Simulation summary

Bi1 Ti1 in P4/nmm, no. 129 by r²SCAN+D4 -> shear elastic modulus 9 GPa, Young's modulus of elasticity 26 GPa
Cu16 O7 in I-43m, no. 217 by r²SCAN -> shear elastic modulus 9 GPa, Young's modulus of elasticity 27 GPa
TaWCr in Imma by GGA-PBEsol -> shear elastic modulus 87 GPa, Young's modulus of elasticity 234 GPa
In3 Ni2 O8 Sn1 in C2/m, no. 12 by r²SCAN -> shear elastic modulus 45 GPa, Young's modulus of elasticity 123 GPa
Ga1 O6 Ru1 Y2 in P21/c, no. 14 by r²SCAN -> shear elastic modulus 77 GPa, Young's modulus of elasticity 205 GPa
Mg4 N3 Zr1 in R-3m, no. 166 by r²SCAN -> shear elastic modulus 47 GPa, Young's modulus of elasticity 119 GPa
CuGeO3 in R-3 by r²SCAN+U -> shear elastic modulus 25 GPa, Young's modulus of elasticity 69 GPa
Ga2 Hf5 In2 O16 in C2/m, no. 12 by r²SCAN -> shear elastic modulus 77 GPa, Young's modulus of elasticity 202 GPa
O5 V1 Y2 in Pnma, no. 62 by r²SCAN -> shear elastic modulus 72 GPa, Young's modulus of elasticity 184 GPa
Co1 Fe3 Pa2 in P63/mmc, no. 194 by r²SCAN -> shear elastic modulus 43 GPa, Young's modulus of elasticity 117 GPa
Ga2 O7 Sn2 in I4/m, no. 87 by r²SCAN -> shear elastic modulus 71 GPa, Young's modulus of elasticity 186 GPa
iseite (Mn2Mo3O8) by r²SCAN+U -> shear elastic modulus 64 GPa, Young's modulus of elasticity 170 GPa